Calculated properties

compound & symmetry & system & theory & result \\
\hline
tetragonal Be4ZnSe5 & #119 & - & DFT-HSE06 & theoretical band gap 3.42 eV \\
orthorhombic Hf5ZrAuSn & #25 & - & DFT-r2SCAN & volume per atom 20.9 Å3/atom \\
trigonal InAl2P2Sb & #156 & +3.6% isotropic strain within the (0001) plane & vdW-DF2 & volume per atom 28.5 Å3/atom \\
tetragonal SnGeO4 & #119 & at 10 GPa & DFT-r2SCAN & volume per atom 11.5 Å3/atom \\
rhombohedral Zr2V3Mn & #166 & - & DFT-PBEsol & density of states within about 0.2 eV of the Fermi energy 1.198 states/eV per atom; G_VRH 42.16 GPa; isotropic Young's modulus in the Voigt–Reuss–Hill (VRH) scheme 116.8 GPa; C11 226.1 GPa; C12 130.9 GPa; C13 143.5 GPa \\
Mo2RuAl3 & P63/mmc & - & HSE12s+SOC & density of states within about 0.4 eV of the Fermi energy 0.446 states/eV per atom \\
RaCaSe2 & R-3m & - & DFT-r2SCAN & crystallographic density D_x 5.389 g cm⁻³; avg. NN distance r_NN 3.131 Å; a-axis length 4.502 Å; unit-cell parameter c 22.33 Å; mean distance d_avg of the 6 nearest atoms from the Ca site 3.058 Å \\
hexagonal CrP2 & #194 & - & DFT-r2SCAN & ΔH_f -0.29 eV atom⁻¹ \\
tetragonal BaCaZn & #129 & - & DFT-PBEsol & volume per atom 34.0 Å3/atom \\
VIrNi & P63/mmc & - & SevenNet-0 (machine-learned potential) & volume per atom 12.7 Å3/atom \\
tetragonal V2In & #139 & +1.5% uniaxial strain parallel to [001] & TM & volume per atom 15.9 Å3/atom \\
orthorhombic AgNi5 & #47 & - & MACE-MPA-0 (machine-learned potential) & G_VRH 68.09 GPa; isotropic Young's modulus in the Voigt–Reuss–Hill (VRH) scheme 180.2 GPa; Poisson's ratio ν_H in the Hill approximation 0.323; polycrystalline longitudinal sound velocity 5.333 km s⁻¹; S-wave velocity of the polycrystalline material 2.725 km s⁻¹; elastic-constant Debye temperature T_D 395.8 K \\